DFT results

vdW-DF2 gives C2H4 on the bare cobalt (0001) surface (molecular adsorption, coverage 1.19 nm⁻²) a shortest C(adsorbate)-Co(surface) bond length of 2.23 Å.